DFT results

Formula	System	Functional	Remark	Result
GaAs (110) surface, bare before adsorption, with 17.7 × 10¹⁴ F atoms/cm² adsorbed	removal of one surface atom as GaF(g), 1.35 nm² surface cell	RPBE//r2SCAN+rVV10	not checked against measurements; a rebuilt layer, which a real surface needn't reach; an upper bound	ΔE_rem (minimum over sites found, any ligands supplied by the surface) 2.96 eV
m-ZrO2	carbon dopant on an oxygen site next to a chlorine dopant on an oxygen site, charge 0, spin 1/2, on the O site with 4 Zr at a mean 2.21 Å and the O site with 3 Zr at a mean 2.09 Å, about C1 symmetry, nucleus: Zr with 6 O at 2.03 to 2.22 Å and 1 Cl at 2.44 Å, 4.71 Å from the atom with the most spin	DD-PBE0 on HSE06 geometries	this charge is never the stable one; the sign means little, as η is near 1	⁹¹Zr nuclear quadrupole coupling constant (NQCC) -23.4 MHz
AlN(10-10) slab, otherwise clean	reaction N2H4(g) + H* → N2H3* + H2(g) (exchange with a surface group; the molecule's H atom bonds to the surface group's H atom, and the rest of the molecule stays on the surface) at a surface Al atom, 1.23 nm² supercell	r2SCAN+rVV10	the saddle covers only a later part of the step; the saddle may be that of another motion; charges from the smooth valence density	Bader charge on the reacting Al atom in the transition state 2.42 e; Bader charge on the reacting N atom in the transition state -1.16 e
a free-standing (101) film of 6 cation layers cut from anatase (I41/amd) TiO2	2×1 cell, bare, doped with 2 Lu for Ti and 1 O vacancy per 39 Å² cell, dopants in the outermost cation layer	PBEsol on r2SCAN+rVV10 geometries	not checked against measurements	solution energy (taking up bixbyite Lu2O3 and giving off rutile TiO2) 0.932 eV per Lu; change in vacuum-level offset upon doping (face nearer the dopants minus far face) -1.01 eV
amorphous In-Ga-Zn oxide (In:Ga:Zn = 4:1:1)	O atom (bonded to 4 In; to 3 In without the defect; 3.01 Å from the defect) at an O vacancy holding one H (charge +1; as H on metal; the missing O was bonded to 4 In; nearest metals In at 2.1 Å, In at 2.2 Å, In at 2.3 Å, In at 2.8 Å and In at 3.8 Å)	r2SCAN	not checked against measurements; a learned potential made the glass; without the cell's charged background, about 0.2 eV higher per unit of positive charge; with the core hole its sign may differ	O 1s binding energy shift in the initial-state approximation, relative to the O mean in the pristine film 0.20 eV; initial-state chemical shift of the O 1s XPS binding energy from the same atom's defect-free value 0.11 eV
Ge(111) with a single fluorine atom chemisorbed on each first-layer germanium atom	etch step (*Ge)2GeF2 + H2O(g) → (*Ge)GeF2(OH) + *GeH (H2O breaking the Ge-Ge back bond; once the site has reacted with 1 F2), 1.25 nm² surface cell	r2SCAN+rVV10	an adsorbed atom starts beneath the surface; its k-points omit Γ, so the gap may be too wide	HOMO level of the slab before the etch step (E_vac = 0) -7.59 eV; energy of the lowest unoccupied state of the initial slab, referenced to vacuum -6.09 eV
reaction (EtCp)* → cyclo[C(CHCH3)CHCHCHCH]* + H* on Al-terminated Ni2Al3(10-11)	-	harmonic transition-state theory on r2SCAN+rVV10//rev-vdW-DF2	the same calculation in rev-vdW-DF2 missed its lab check on barriers	log10(k_f/s⁻¹) at 200 °C 2.8; log10(k_f/s⁻¹) at 300 °C 4.6; log10(k_f/s⁻¹) at 400 °C 5.9; log10 of the reverse rate constant in s⁻¹ at 300 °C, per site at unit coverages -0.3
corundum (Al2O3)	technetium dopant on an aluminum site, total magnetic moment 1 μB for q = -1 and 0 μB for q = -2	HISS	a lower electronic state was found; such barriers missed their lab check, and real ones can be far lower	classical electron-capture energy barrier from the crossing of the configuration-coordinate curves, initial charge -1 0.07 eV; non-radiative electron-capture barrier by Marcus theory, starting from charge state -1 0.06 eV